1. Pd3Bi (Pmma), P substituting for Bi (site 2 of 2), 1 in 8: r2SCAN+D3(BJ) near-Fermi-level density of states (DOS, window half-width ≈ 0.4 eV) 0.477 states/eV per atom
2. Fe4Cu3CdO12 (Im-3), Cu_Fe⁰, 40-atom supercell: r²SCAN (remark: doubtful) near-Fermi-level density of states (DOS, window half-width ≈ 0.4 eV) 0.262 states/eV per atom, spin polarisation near the Fermi level -18.75 %, net spin magnetic moment per cell 21.16 μ_B, largest atomic spin magnetic moment 3.758 μ_B
3. Ta2CoNi5Al4 (I4/mmm): GGA-PBEsol near-Fermi-level density of states (DOS, window half-width ≈ 0.4 eV) 0.688 states/eV per atom, shear modulus (VRH average) 78.58 GPa, polycrystalline Young's modulus (Hill) 207.8 GPa, highest Gamma-point phonon wavenumber of the calculated cell 385.7 cm^-1, mixing enthalpy with respect to P4/mmm TaCo3Al2 and P4/mmm TaNi3Al2 7.715 meV per atom, ν (Hill average) 0.323
4. ZrIrP (Pnma): r2SCAN+SOC near-Fermi-level density of states (DOS, window half-width ≈ 0.4 eV) 0.228 states/eV per atom
5. MoSi2-type Au2Al (I4/mmm), Pb_Al, substitution level 1/9: OFR2 near-Fermi-level density of states (DOS, window half-width ≈ 0.4 eV) 0.284 states/eV per atom
6. Mg4In2N (I4_1/amd): GGA-PBEsol near-Fermi-level density of states (DOS, window half-width ≈ 0.4 eV) 0.184 states/eV per atom, shear modulus (VRH average) 45.06 GPa, polycrystalline Young's modulus (Hill) 109.3 GPa, single-crystal elastic constant C11 110.8 GPa, single-crystal elastic constant C12 45.76 GPa, single-crystal elastic constant C13 38.71 GPa
7. Pd5InSb (P4/mmm): r²SCAN near-Fermi-level density of states (DOS, window half-width ≈ 0.4 eV) 0.218 states/eV per atom
8. YGa2Sb (P4/mmm): r²SCAN near-Fermi-level density of states (DOS, window half-width ≈ 0.4 eV) 0.337 states/eV per atom
9. Ag3CuCo2Sn2 (R-3m), V_Co⁰, 32-atom supercell: HISS near-Fermi-level density of states (DOS, window half-width ≈ 0.4 eV) 0.214 states/eV per atom, spin polarisation near the Fermi level -8.47 %, largest atomic spin magnetic moment 1.919 μ_B
10. Cr2GaC MAX phase, Ni_Ga, substitution level 1/8: HSE12s near-Fermi-level density of states (DOS, window half-width ≈ 0.4 eV) 0.309 states/eV per atom
11. Al2C (P6_3/mmc), V_C⁰, 54-atom supercell: HSE near-Fermi-level density of states (DOS, window half-width ≈ 0.4 eV) 0.144 states/eV per atom
12. LaPd2SbP (Cmme), Ag substituting for Pd (5-fold site), 1 in 12: HSE near-Fermi-level density of states (DOS, window half-width ≈ 0.4 eV) 0.293 states/eV per atom
13. Fe4Pt3Ni7 (P4/mmm), Mn_Ni (site 1 of 4), 7.14% Mn-doped: GGA-PBEsol near-Fermi-level density of states (DOS, window half-width ≈ 0.4 eV) 1.080 states/eV per atom, spin polarisation near the Fermi level -35.57 %, net spin magnetic moment per cell 34.53 μ_B, largest atomic spin magnetic moment 3.216 μ_B
14. Mo2Al2B7C (Fmm2), dopants far apart: HSE near-Fermi-level density of states (DOS, window half-width ≈ 0.4 eV) 0.198 states/eV per atom
15. HfNb7Al2C6 (P3m1), B_C (site 6 of 6), 4.17% B-doped: r²SCAN near-Fermi-level density of states (DOS, window half-width ≈ 0.4 eV) 0.227 states/eV per atom
16. Hf12Al3Sn (P4/mmm): r²SCAN near-Fermi-level density of states (DOS, window half-width ≈ 0.4 eV) 0.799 states/eV per atom
17. RhCo3Ni2Al6 (Fmmm), Ag_Ni, substitution level 1/4: HSE near-Fermi-level density of states (DOS, window half-width ≈ 0.4 eV) 0.193 states/eV per atom, spin polarisation near the Fermi level 13.21 %, net spin magnetic moment per cell 7.983 μ_B, largest atomic spin magnetic moment 1.564 μ_B
18. TaMoS3Se (P-3m1), neutral Se vacancy, 36-atom cell: rev-vdW-DF2 near-Fermi-level density of states (DOS, window half-width ≈ 0.4 eV) 0.300 states/eV per atom
19. TiMo2Si2C5 (P3m1): r²SCAN near-Fermi-level density of states (DOS, window half-width ≈ 0.4 eV) 0.478 states/eV per atom
20. A15 Cr3Si, Ag_Cr, substitution level 1/24: HSE near-Fermi-level density of states (DOS, window half-width ≈ 0.4 eV) 0.512 states/eV per atom
21. CuNb2Se6, ultrathin sheet: BLYP near-Fermi-level density of states (DOS, window half-width ≈ 0.4 eV) 0.374 states/eV per atom
22. Ca3Cu4Si2 (C2/m), V_Ca⁰ (13-fold site), 27-atom supercell: vdW-DF3-opt2 near-Fermi-level density of states (DOS, window half-width ≈ 0.4 eV) 0.475 states/eV per atom
23. ZrIr2In (P4/mmm), Ta substituting for Zr, 1 in 8: HSEsol near-Fermi-level density of states (DOS, window half-width ≈ 0.4 eV) 0.270 states/eV per atom
24. BaPtZn3 (I4mm), V_Zn⁰ (4-fold site), 25-atom supercell: GGA-PBEsol near-Fermi-level density of states (DOS, window half-width ≈ 0.4 eV) 0.464 states/eV per atom